Computed values

non-crystalline WO$_{3}$ bearing 4.1 surface OH per nm² to mimic the native oxide of W metal in comparison with non-crystalline SiO$_{2}$ bearing 4.1 surface OH per nm², initial uptake of MoO2Br2 with no inhibitor, precursor gas at 10 Pa; transition-state theory on rev-vdW-DF2//r2SCAN+rVV10 (no better than guessing on published processes) (remark: this method missed its lab check on sticking probabilities; first steps on ideal surfaces, not a film's selectivity; one patch of a glass that a learned potential made; the limits are for a further step that takes 1 s or no time; the slab has a lower form; this approach missed its lab check on selectivity); lower bound on log10 of the oxidized W:SiO$_{2}$ uptake-rate ratio at 250 °C: -1.9; lower bound on log10 of the oxidized W:SiO$_{2}$ uptake-rate ratio at 400 °C: -1.5; lower bound on log10 of the oxidized W:SiO$_{2}$ uptake-rate ratio at 550 °C: -1.2; upper limit of log10 of the uptake rate on oxidised W over that on SiO$_{2}$ at 250 °C: 3.3; upper limit of log10 of the uptake rate on oxidised W over that on SiO$_{2}$ at 400 °C: 2.6; upper limit of log10 of the uptake rate on oxidised W over that on SiO$_{2}$ at 550 °C: 2.1